Relaxed structures from a DFT study of atomic I adsorbed on Ru/Si-terminated CsCl-type RuSi(110) precovered with 3.1 PF3 per nm²

They can include metastable forms and reference structures, such as a clean host or a free molecule. Learned potentials proposed many of the starting structures, and made any amorphous part.

A slab (F9IP3Ru32Si32), relaxed in rev-vdW-DF2 with the first 32 atoms held:
77
Lattice="10.1525 0 0 -3.3842 9.5719 0 0 0 22.5" pbc="T T F"
Ru 0.846 1.196 6
Si 3.384 1.196 6
Ru 5.922 1.196 6
Si 8.46 1.196 6
Si 0 3.59 6
Ru 2.538 3.59 6
Si 5.076 3.59 6
Ru 7.614 3.59 6
Ru -0.846 5.982 6
Si 1.692 5.982 6
Ru 4.23 5.982 6
Si 6.768 5.982 6
Si -1.692 8.375 6
Ru 0.846 8.375 6
Si 3.384 8.375 6
Ru 5.922 8.375 6
Si 0 0 8.072
Ru 2.538 0 8.072
Si 5.076 0 8.072
Ru 7.614 0 8.072
Ru -0.846 2.393 8.072
Si 1.692 2.393 8.072
Ru 4.23 2.393 8.072
Si 6.768 2.393 8.072
Si -1.692 4.786 8.072
Ru 0.846 4.786 8.072
Si 3.384 4.786 8.072
Ru 5.922 4.786 8.072
Ru -2.538 7.179 8.072
Si 0 7.179 8.072
Ru 2.538 7.179 8.072
Si 5.076 7.179 8.072
Ru 0.789 1.242 10.135
Ru 5.857 1.239 10.144
Ru 2.598 3.545 10.143
Ru 7.645 3.558 10.142
Ru -0.866 6.003 10.095
Ru 4.195 5.999 10.142
Ru 0.909 8.335 10.135
Ru 5.946 8.366 10.095
Si 3.363 1.168 10.171
Si 8.446 1.178 10.164
Si 0.02 3.611 10.159
Si 5.084 3.602 10.197
Si 1.681 5.962 10.164
Si 6.768 5.981 10.176
Si -1.693 8.376 10.174
Si 3.398 8.399 10.159
Ru 7.614 0.016 12.096
Ru 0.851 4.798 12.097
Ru -0.856 9.549 12.095
Si 1.682 2.383 12.224
Si 6.756 2.396 12.23
Si -1.643 4.771 12.185
Si 3.393 4.776 12.236
Ru 5.951 4.811 12.159
Ru 7.575 7.137 12.171
Si 5.046 7.221 12.184
Si 1.682 9.557 12.22
Ru -0.844 2.394 12.343
Si -0.034 7.164 12.262
Ru 2.55 7.17 12.342
Si 6.765 9.537 12.26
Ru 4.205 2.379 12.371
P 4.186 2.231 14.589
P -0.82 2.381 14.559
I 6.776 5.982 14.642
P 2.489 7.226 14.557
F -0.224 1.144 15.337
F 5.175 1.237 15.319
F 2.863 1.764 15.315
F -0.026 3.512 15.321
F 1.178 7.697 15.303
F 3.508 8.148 15.33
F 7.979 2.488 15.366
F 2.721 5.902 15.382
F 4.476 3.497 15.481

A slab (F9IP3Ru32Si32), relaxed in rev-vdW-DF2 with the first 32 atoms held:
77
Lattice="10.1525 0 0 -3.3842 9.5719 0 0 0 22.5" pbc="T T F"
Ru 0.846 1.196 6
Si 3.384 1.196 6
Ru 5.922 1.196 6
Si 8.46 1.196 6
Si 0 3.59 6
Ru 2.538 3.59 6
Si 5.076 3.59 6
Ru 7.614 3.59 6
Ru -0.846 5.982 6
Si 1.692 5.982 6
Ru 4.23 5.982 6
Si 6.768 5.982 6
Si -1.692 8.375 6
Ru 0.846 8.375 6
Si 3.384 8.375 6
Ru 5.922 8.375 6
Si 0 0 8.072
Ru 2.538 0 8.072
Si 5.076 0 8.072
Ru 7.614 0 8.072
Ru -0.846 2.393 8.072
Si 1.692 2.393 8.072
Ru 4.23 2.393 8.072
Si 6.768 2.393 8.072
Si -1.692 4.786 8.072
Ru 0.846 4.786 8.072
Si 3.384 4.786 8.072
Ru 5.922 4.786 8.072
Ru -2.538 7.179 8.072
Si 0 7.179 8.072
Ru 2.538 7.179 8.072
Si 5.076 7.179 8.072
Ru 0.871 1.187 10.095
Ru 5.986 1.157 10.135
Ru 2.479 3.636 10.135
Ru 7.55 3.632 10.144
Ru 4.292 5.936 10.144
Ru -0.818 5.953 10.141
Ru 0.828 8.396 10.095
Ru 5.885 8.392 10.141
Si 3.386 1.199 10.174
Si 8.474 1.221 10.158
Si -0.016 3.571 10.165
Si 5.056 3.561 10.173
Si 1.71 6.003 10.159
Si 6.778 5.995 10.196
Si -1.692 8.375 10.175
Si 3.372 8.354 10.165
Ru -0.844 2.403 12.097
Ru 4.218 2.376 12.097
Ru 2.546 7.185 12.097
Si 10.123 0.042 12.184
Si 6.759 2.374 12.224
Si 3.369 4.772 12.223
Si 8.443 4.788 12.232
Ru -2.515 7.212 12.159
Si 0.049 7.165 12.184
Si 5.084 7.163 12.232
Ru -0.878 9.529 12.169
Si 1.689 2.359 12.261
Ru 0.835 4.788 12.342
Si 1.66 9.558 12.262
Ru 4.236 9.563 12.342
Ru 5.91 4.768 12.374
P 5.832 4.659 14.594
P 0.845 4.765 14.558
I -1.673 8.393 14.635
P 4.214 9.563 14.558
F 6.251 0.256 15.338
F 8.5 1.024 15.335
F 6.369 3.367 15.329
F 1.547 3.583 15.335
F -0.523 4.735 15.349
F 4.434 4.739 15.329
F 1.519 5.959 15.337
F 4.646 8.264 15.347
F 6.585 5.722 15.479

A slab (F9IP3Ru32Si32), relaxed in rev-vdW-DF2 with the first 32 atoms held:
77
Lattice="10.1525 0 0 -3.3842 9.5719 0 0 0 22.5" pbc="T T F"
Ru 0.846 1.196 6
Si 3.384 1.196 6
Ru 5.922 1.196 6
Si 8.46 1.196 6
Si 0 3.59 6
Ru 2.538 3.59 6
Si 5.076 3.59 6
Ru 7.614 3.59 6
Ru -0.846 5.982 6
Si 1.692 5.982 6
Ru 4.23 5.982 6
Si 6.768 5.982 6
Si -1.692 8.375 6
Ru 0.846 8.375 6
Si 3.384 8.375 6
Ru 5.922 8.375 6
Si 0 0 8.072
Ru 2.538 0 8.072
Si 5.076 0 8.072
Ru 7.614 0 8.072
Ru -0.846 2.393 8.072
Si 1.692 2.393 8.072
Ru 4.23 2.393 8.072
Si 6.768 2.393 8.072
Si -1.692 4.786 8.072
Ru 0.846 4.786 8.072
Si 3.384 4.786 8.072
Ru 5.922 4.786 8.072
Ru -2.538 7.179 8.072
Si 0 7.179 8.072
Ru 2.538 7.179 8.072
Si 5.076 7.179 8.072
Ru 0.819 1.225 10.142
Ru 5.86 1.244 10.144
Ru 2.6 3.548 10.143
Ru 7.674 3.543 10.135
Ru -0.872 5.994 10.095
Ru 4.168 6.021 10.135
Ru 0.885 8.358 10.142
Ru 5.939 8.356 10.095
Si 3.375 1.185 10.197
Si 8.443 1.176 10.159
Si 0.016 3.607 10.164
Si 5.096 3.619 10.171
Si 1.679 5.957 10.159
Si 6.768 5.982 10.174
Si -1.691 8.377 10.176
Si 3.396 8.395 10.164
Ru 0.836 4.777 12.097
Ru 5.941 4.804 12.095
Ru 4.215 9.567 12.096
Si 5.069 0.011 12.23
Si 10.103 0.014 12.184
Si 1.704 2.389 12.236
Si 6.78 2.407 12.219
Si 3.391 4.799 12.224
Si 0.031 7.138 12.185
Ru -2.511 7.23 12.171
Ru -0.86 9.537 12.16
Ru -0.834 2.385 12.342
Si -1.689 4.823 12.263
Ru 2.538 7.177 12.343
Si 5.108 7.194 12.26
Ru 4.235 2.421 12.371
P 9.247 2.418 14.556
P 4.369 2.491 14.589
P 2.557 7.16 14.559
I -1.693 8.371 14.642
F 8.701 1.154 15.326
F 5.64 1.897 15.318
F 8.38 3.506 15.306
F 4.361 3.895 15.315
F 1.756 6.035 15.322
F 3.921 7.013 15.338
F 0.423 2.621 15.382
F 2.003 8.401 15.364
F 3.277 1.79 15.482

A slab (F9IP3Ru32Si32), relaxed in rev-vdW-DF2 with the first 32 atoms held:
77
Lattice="10.1525 0 0 -3.3842 9.5719 0 0 0 22.5" pbc="T T F"
Ru 0.846 1.196 6
Si 3.384 1.196 6
Ru 5.922 1.196 6
Si 8.46 1.196 6
Si 0 3.59 6
Ru 2.538 3.59 6
Si 5.076 3.59 6
Ru 7.614 3.59 6
Ru -0.846 5.982 6
Si 1.692 5.982 6
Ru 4.23 5.982 6
Si 6.768 5.982 6
Si -1.692 8.375 6
Ru 0.846 8.375 6
Si 3.384 8.375 6
Ru 5.922 8.375 6
Si 0 0 8.072
Ru 2.538 0 8.072
Si 5.076 0 8.072
Ru 7.614 0 8.072
Ru -0.846 2.393 8.072
Si 1.692 2.393 8.072
Ru 4.23 2.393 8.072
Si 6.768 2.393 8.072
Si -1.692 4.786 8.072
Ru 0.846 4.786 8.072
Si 3.384 4.786 8.072
Ru 5.922 4.786 8.072
Ru -2.538 7.179 8.072
Si 0 7.179 8.072
Ru 2.538 7.179 8.072
Si 5.076 7.179 8.072
Ru 0.87 1.187 10.095
Ru 5.986 1.156 10.135
Ru 2.481 3.635 10.134
Ru 7.549 3.632 10.144
Ru 4.29 5.938 10.143
Ru -0.816 5.952 10.142
Ru 0.826 8.396 10.095
Ru 5.886 8.392 10.142
Si 3.383 1.197 10.174
Si 8.474 1.221 10.16
Si -0.015 3.571 10.164
Si 5.054 3.561 10.171
Si 1.712 6.004 10.158
Si 6.776 5.995 10.197
Si -1.694 8.374 10.176
Si 3.373 8.355 10.164
Ru -0.846 2.409 12.097
Ru 4.22 2.37 12.094
Ru 2.544 7.192 12.096
Si 10.122 0.043 12.186
Si 6.76 2.379 12.219
Si 3.375 4.776 12.223
Si 8.448 4.789 12.231
Ru -2.51 7.203 12.16
Si 0.048 7.163 12.184
Si 5.085 7.171 12.236
Ru -0.884 9.528 12.172
Si 1.688 2.357 12.259
Ru 0.851 4.787 12.343
Si 1.658 9.558 12.261
Ru 4.242 9.562 12.342
Ru 5.896 4.773 12.37
P 7.556 0.055 14.556
P 5.876 4.623 14.588
P 0.878 4.779 14.558
I -1.704 8.385 14.642
F 6.244 0.534 15.294
F 8.575 0.975 15.331
F 1.462 3.538 15.339
F 6.892 3.66 15.321
F 4.564 4.115 15.308
F 1.686 5.904 15.315
F -0.472 4.904 15.368
F 4.394 8.304 15.387
F 6.122 5.898 15.48

A slab (F9P3Ru32Si32), relaxed in rev-vdW-DF2 with the first 32 atoms held:
76
Lattice="10.1525 0 0 -3.3842 9.5719 0 0 0 22.5" pbc="T T F"
Ru 0.846 1.196 6
Si 3.384 1.196 6
Ru 5.922 1.196 6
Si 8.46 1.196 6
Si 0 3.59 6
Ru 2.538 3.59 6
Si 5.076 3.59 6
Ru 7.614 3.59 6
Ru -0.846 5.982 6
Si 1.692 5.982 6
Ru 4.23 5.982 6
Si 6.768 5.982 6
Si -1.692 8.375 6
Ru 0.846 8.375 6
Si 3.384 8.375 6
Ru 5.922 8.375 6
Si 0 0 8.072
Ru 2.538 0 8.072
Si 5.076 0 8.072
Ru 7.614 0 8.072
Ru -0.846 2.393 8.072
Si 1.692 2.393 8.072
Ru 4.23 2.393 8.072
Si 6.768 2.393 8.072
Si -1.692 4.786 8.072
Ru 0.846 4.786 8.072
Si 3.384 4.786 8.072
Ru 5.922 4.786 8.072
Ru -2.538 7.179 8.072
Si 0 7.179 8.072
Ru 2.538 7.179 8.072
Si 5.076 7.179 8.072
Ru 0.852 1.193 10.09
Ru 5.982 1.162 10.132
Ru 2.488 3.633 10.132
Ru 7.556 3.631 10.148
Ru -0.793 5.939 10.132
Ru 4.287 5.943 10.147
Ru 0.839 8.38 10.088
Ru 5.865 8.41 10.131
Si 3.381 1.192 10.167
Si 8.479 1.216 10.167
Si -0.01 3.567 10.166
Si 5.058 3.565 10.177
Si 1.705 6.007 10.166
Si 6.785 6.007 10.174
Si -1.69 8.379 10.165
Si 3.367 8.358 10.164
Ru 2.535 -0.001 12.126
Ru -0.841 2.397 12.109
Ru 4.216 2.367 12.095
Ru -2.518 7.202 12.091
Ru 2.535 7.19 12.107
Si 6.745 2.379 12.215
Si -1.693 4.804 12.214
Si 3.38 4.758 12.215
Si 5.095 7.186 12.214
Si 0.026 0.001 12.272
Ru 7.623 0 12.333
Si 1.697 2.362 12.269
Ru 0.855 4.79 12.333
Si -0.008 7.204 12.271
Si 1.662 9.566 12.268
Ru 5.917 4.792 12.363
P 0.871 4.83 14.55
P 7.623 0.031 14.551
P 5.945 4.798 14.581
F 6.308 0.389 15.345
F 8.597 1.021 15.302
F -0.492 4.891 15.347
F 1.598 6.023 15.286
F 6.691 5.959 15.342
F 1.528 3.648 15.363
F 6.591 3.586 15.364
F 4.585 4.856 15.383
F 4.607 8.293 15.354
